Computed values

[r2SCAN on HSE06 geometries] rutile stannic oxide, Zn–H defect pair (Zn_Sn–H_i), charge 0, spin 1/2, about C1 symmetry, nucleus: Sn with 6 O at 2.05 to 2.08 Å, 4.85 Å from the atom with the most spin (remark: the isotropic part lacks core polarization): ¹¹⁹Sn isotropic hyperfine parameter = 24.0 MHz, A_dip(¹¹⁹Sn) (A∥ = A_iso + 2A_dip) = -1.08 MHz